Simulation summary

Calculations on a cubic La$_{4}$MgNi(110) slab (F$\bar{4}$3m, No. 216) (spin polarisation off) with PBEsol yield a surface energy of 0.93 J/m2.